Simulation summary

When Sn2GeC (space group I2_12_12_1, no. 24) (biaxially strained by +1.2% in the (001) plane) is calculated with PET-OMAD-S (machine-learned potential), the energy relative to the unstrained cell is 1.711 meV/atom and the mean in-plane stress, positive in tension is 1.107 GPa.
We ran DFT-PBEsol on LiLa2TaO6 (space group P2_1/c, no. 14) (under biaxial strain of +2% in the (001) plane, other dimensions fixed) and found that its energy relative to the unstrained cell is 6.484 meV/atom and its mean in-plane stress, positive in tension is 4.273 GPa.
When cristobalite-type germanium dioxide (space group P4_12_12, no. 92) (biaxially strained by -1.6% in the (110) plane) is calculated with DFT-PBEsol, the energy relative to the unstrained cell is 1.414 meV/atom and the mean in-plane stress, positive in tension is -0.645 GPa.
When yttrium niobate (space group P2/c, no. 13) (biaxially strained by +1.5% in the (010) plane) is calculated with DFT-PBE, the energy relative to the unstrained cell is 4.988 meV/atom and the mean in-plane stress, positive in tension is 4.260 GPa.
We ran PET-OMAD-S (machine-learned potential) on YAl2GaN4 (space group Cmmm, no. 65) (biaxially strained by +4.5% in the (010) plane) and found that its energy relative to the unstrained cell is 27.27 meV/atom and its mean in-plane stress, positive in tension is 8.636 GPa.
We ran PET-OMat-S+D3(BJ) (machine-learned potential) on YSc3AlN5 (space group Cm, no. 8) (biaxially strained by +0.5% in the (010) plane) and found that its energy relative to the unstrained cell is 0.626 meV/atom and its mean in-plane stress, positive in tension is 1.735 GPa.
We ran SevenNet-l3i5 (machine-learned potential) on chromium nitride (space group I4/mmm, no. 139) (uniaxially strained by -2.4% along [110], zero transverse strain) and found that its energy relative to the unstrained cell is 3.159 meV/atom and its uniaxial stress, positive in tension is -5.026 GPa.
When SiO2 (space group Fddd) (+3.6% uniaxial strain along [001]) is calculated with Tersoff (force field), the energy relative to the unstrained cell is 4.494 meV/atom and the uniaxial stress, positive in tension is 2.783 GPa.